We ran r²SCAN on a manganese substitutional on lanthanum in hexagonal La₂O₃ (spin magnetic moments of 4 and 5 μB in charge states 0 and -1, respectively) (remark: the host also self-traps holes; such energies were too low in their lab check) and found that its vertical emission energy for radiative hole capture at charge state -1 is 0.33 eV.

We ran DD-r²SCAN on a complex of a hafnium substitutional on silicon and the oxygen vacancy in alpha-quartz SiO₂ (space group P3₂21, #154) (spin magnetic moments of 0 and 1 μB in charge states +2 and +1, respectively, metastable in charge state +1) (remark: it has rearranged away from the named sites; one charge is never the lowest (negative U); an unsure charge correction; such values missed their lab check) and found that its vertical PL energy, conduction band electron captured by the defect at q = +2 is 1.97 eV, its vertical optical ionization energy, electron to the conduction band, initial charge state +1 is 5.86 eV, its vertical emission energy for radiative hole capture at charge state +1 is 4.72 eV and its vertical optical ionization energy, hole to the valence band, initial charge state +2 is 8.61 eV.

We ran r²SCAN on a cobalt interstitial in alpha-Al₂O₃ (spin magnetic moments of 3 and 2 μB in charge states +2 and +1, respectively) (remark: such energies were too low in their lab check) and found that its vertical PL energy, conduction band electron captured by the defect at q = +2 is 3.36 eV, its vertical optical ionization energy, electron to the conduction band, initial charge state +1 is 5.75 eV, its vertical emission energy for radiative hole capture at charge state +1 is 1.40 eV and its vertical optical ionization energy, hole to the valence band, initial charge state +2 is 3.79 eV.

When a copper substitutional on hafnium in monoclinic HfZrO₄ (space group Pc, #7) (spin magnetic moments of 4 and 3 μB in charge states +1 and 0, respectively) is calculated with HSE06 (remark: one charge is never the lowest (negative U); the same atoms are lower as another defect; the spin is unsure; such energies were too low in their lab check), the vertical PL energy, conduction band electron captured by the defect at q = +1 is 4.18 eV.